DFT results

HSE06 run on Ti4Ru5Si in P4/mmm, neutral Ru vacancy (site 1 of 3), 40-atom cell finished: electronic density of states near the Fermi level (within about 0.4 eV) = 0.189 states/eV per atom
HISS run on Y3AlO in R-3m finished: electronic density of states near the Fermi level (within about 0.4 eV) = 0.540 states/eV per atom
OFR2 run on ScCu2Al3 in P6/mmm, neutral scandium on the copper site, 36 atoms per supercell finished: electronic density of states near the Fermi level (within about 0.4 eV) = 0.403 states/eV per atom
r2SCAN+SOC run on Sr6PtBi2 in P-62m finished: electronic density of states near the Fermi level (within about 0.4 eV) = 0.550 states/eV per atom
r2SCAN run on Fe2CoGe in F-43m, Be substituting for Co, 1 in 8 finished: electronic density of states near the Fermi level (within about 0.4 eV) = 0.546 states/eV per atom, spin polarisation near the Fermi level = -26.46 %, maximum local spin moment = 2.888 μ_B
r2SCAN-L run on Y2Ir3GaSi4 in P-4m2 finished: electronic density of states near the Fermi level (within about 0.4 eV) = 0.468 states/eV per atom
r2SCAN run on Ca2AgTeO6 in P1 finished: electronic density of states near the Fermi level (within about 0.4 eV) = 0.258 states/eV per atom
r2SCAN run on Y3Pt2Zn9 in C2/m, neutral Y vacancy (next to 2 Pt and 14 Zn), 28-atom cell finished: electronic density of states near the Fermi level (within about 0.4 eV) = 0.436 states/eV per atom
BLYP run on Pt2CuZn in P4/mmm, lithium substitutional on copper, 1 out of 8 finished: electronic density of states near the Fermi level (within about 0.4 eV) = 0.474 states/eV per atom
PBEsol run on Pd2AgSn in P4/mmm, cadmium substitutional on palladium (next to 8 Pd and 4 Sn), 1 out of 16 finished: electronic density of states near the Fermi level (within about 0.4 eV) = 0.478 states/eV per atom
r2SCAN run on Ba2As in Fm-3m finished: electronic density of states near the Fermi level (within about 0.4 eV) = 0.655 states/eV per atom
PBEsol run on MnCoNi6 in C2/m finished: electronic density of states near the Fermi level (within about 0.4 eV) = 1.341 states/eV per atom, spin polarisation near the Fermi level = -36.44 %, maximum local spin moment = 3.057 μ_B
r2SCAN run on MgSc2Si2 in P4/mbm, Nb substituting for Sc, 1 in 12 finished: electronic density of states near the Fermi level (within about 0.4 eV) = 0.359 states/eV per atom
r2SCAN run on VIrO5 in C2/c finished: electronic density of states near the Fermi level (within about 0.4 eV) = 0.412 states/eV per atom
v2-sregTM run on Ta3Sn in Pm-3n, Cd substituting for Ta, 1 in 24 finished: electronic density of states near the Fermi level (within about 0.4 eV) = 0.792 states/eV per atom
PBEsol run on Ba3Ta2O7 in I4/mmm finished: electronic density of states near the Fermi level (within about 0.4 eV) = 0.245 states/eV per atom
vdW-DF-C09 run on YWO4 in Cmmm, neutral O vacancy (4-fold site), 24-atom cell finished: electronic density of states near the Fermi level (within about 0.4 eV) = 0.203 states/eV per atom
vdW-DF-cx run on Mg2Pd4AuBi in R-3m finished: electronic density of states near the Fermi level (within about 0.4 eV) = 0.389 states/eV per atom
MS-PBEl run on HfTiGe in P31m finished: electronic density of states near the Fermi level (within about 0.4 eV) = 0.615 states/eV per atom
v2-sregTM run on WMo2CrN4 in P3m1 (remark: doubtful: the average over energy may be far from the value at the Fermi level itself, and can even change the other way) finished: electronic density of states near the Fermi level (within about 0.4 eV) = 0.495 states/eV per atom
r2SCAN run on Sc2MnMoO6 in R3 finished: electronic density of states near the Fermi level (within about 0.4 eV) = 0.302 states/eV per atom, spin polarisation near the Fermi level = 99.99 %, maximum local spin moment = 4.367 μ_B
r2SCAN run on NbRh4Al5 in P4/mmm, tantalum substitutional on niobium, 1 out of 4 finished: electronic density of states near the Fermi level (within about 0.4 eV) = 0.322 states/eV per atom
r2SCAN run on La2MnCo3As4 in P-4m2 (remark: not the ground state) finished: electronic density of states near the Fermi level (within about 0.4 eV) = 0.487 states/eV per atom, spin polarisation near the Fermi level = -25.76 %, maximum local spin moment = 3.920 μ_B
PBEsol run on Nb2Pd4InGa in Pmmm finished: electronic density of states near the Fermi level (within about 0.4 eV) = 0.644 states/eV per atom